formula; case; theory; remark; result
gas-phase dissociative ionization e⁻ + PH2(OEt) → PH(OEt) + H⁺ + 2 e⁻; -; CCSD(T)//ωB97X-D3(BJ); not checked against measurements; 0 K thermochemical threshold energy 16.91 eV
the gas-phase reaction HfH4 + NH3 → HfH3(NH2) + H2; -; r2SCAN-D4//PBE0-D3(BJ); "not checked against measurements; the reactants first form a complex; the barrier from the reactants' complex may be much higher"; enthalpy of activation at 298 K (one step, relative to separated reactants) -41.5 kJ/mol
gas-phase dissociative ionization e⁻ + NHEt → NEt + H⁺ + 2 e⁻; parent molecule: ethylaminyl radical; CCSD(T)//ωB97X-D3(BJ); not checked against measurements; 0 K thermochemical threshold energy 17.23 eV
amorphous Si3N4 with 4.3 NH2 and 4.3 NH per nm²; reaction N-H* + Si2Cl6 → N-Si(SiCl3)Cl2* + HCl, 1.16 nm² cell, gas at 10 Pa; transition-state theory on optB88-vdW//r2SCAN+rVV10; "r2SCAN+rVV10 missed its lab check on sticking probabilities; its edge-sharing tetrahedra may be unusually reactive; one patch of a glass that a learned potential made; the adsorbed by-product has given its proton to another atom; the slab has a lower form"; decadic logarithm of the reverse reaction rate constant, k in s⁻¹, at 250 °C 6.0
dissociation of adsorbed (CH₃)₃CNH₂ into adsorbed CH₃C(CH₂)(CH₃)NH₂ and H on Mo/N-terminated β-Mo₂N(001); -; RPBE//rev-vdW-DF2; not checked against measurements; ΔE of reaction with adsorbates at infinite separation 0.09 eV
monoclinic (P21/c) ZrO2 with Sb on 6.25% of the cation sites and compensating vacancies on 1.56% of the O sites; stress-free, one quasi-random Zr30Sb2O63 cell; r2SCAN+rVV10; not checked against measurements; "pseudocubic short-axis length 5.137 Å; pseudocubic lattice parameter bpc, with apc ≤ bpc ≤ cpc 5.254 Å; longest edge of the pseudocubic cell 5.301 Å"
metal stack of fcc Cu(111), 4 atomic planes of hexagonal close-packed Ru(0001), and fcc Cu(111); bottom layer first, near-coincidence cell with 13, 12 and 13 surface unit cells, strain no more than 1.8%, twist angles between neighbouring crystals' close-packed directions θ1 = 16°, θ2 = 16°, parallel lead orientations (no twin); r2SCAN; an idealized interface; "net Bader charge per unit area of the lower Cu 0.3 e/nm²; areal Bader charge density of the Ru -0.5 e/nm²; upper copper net Bader charge per unit area 0.3 e/nm²"
polar Pca2₁ phase of HfO₂ with 12.5 cat.% Y and F on 6.25% of anion sites; zero stress, one Hf₂₈Y₄O₆₀F₄ SQS supercell, coherent switching, oxygen moving across the cation planes, Pbcm pathway; r2SCAN+rVV10; not checked against measurements; "polarization switching barrier 153.7 meV per formula unit; total energy change on polarization reversal with the dopant configuration frozen 10.5 meV per formula unit; c-axis spontaneous polarization, half the polarization change on switching 63.7 μC cm⁻²"
interstitial oxygen in low-density amorphous InGaZnO₄ (5.24 g/cm³); peroxo site, q = 0 geometry: d(O–Ga) = 1.89 Å, d(O–Zn) = 2.11 Å, d(O′–Ga) = 1.93 Å, d(O′–Zn) = 2.18 Å; r2SCAN; "a learned potential made the glass; not checked against measurements, and a related check on crystals missed; one site in one model"; transition level (-2/0) above Ev 0.39 eV
second transition state in the aqueous cleavage of the Si-N bond of Si(OH)3-NH2 (a cluster model of silicon nitride) by two HF; "3 further explicit waters, etchant at 1 mol/L, its parts already together, associative path; at this point: Si-N breaks"; B3LYP-D4/C-PCM; -; "Si–N(leaving group) distance 2.921 Å; abs(ν_imag) 50 cm⁻¹"
glassy Ga₂O₃; "O atom (bonded to 3 Ga; 3.78 Å from the defect) at an O vacancy holding one H (charge +1; as H on metal; the missing O was bonded to 3 Ga; nearest metals Ga at 1.8 Å, Ga at 2.0 Å, Ga at 2.3 Å, Ga at 3.1 Å and Ga at 3.2 Å)"; r2SCAN; "not checked against measurements; a learned potential made the glass; without the cell's charged background, about 0.2 eV higher per unit of positive charge; with the core hole its sign may differ"; "initial-state O 1s core-level shift (CLS) from the mean O binding energy in the defect-free film 0.60 eV; O 1s binding energy shift in the initial-state approximation, relative to the same atom without the defect -0.15 eV"
hydroxylated rutile SnO2(110), with 4.7 terminal OH and 4.7 bridging OH per nm², after replacing 9.3 OH per nm² by Cl; 1.29 nm² supercell; r2SCAN+rVV10; "from a provisional projection; sensitive to the slab's thickness"; "mean Cl-Sn ICOHP for added chlorine bonded to 1 Sn -5.80 eV; average covalent bond order ICOBI between Cl and Sn for newly added Cl bonded to 1 Sn 0.77"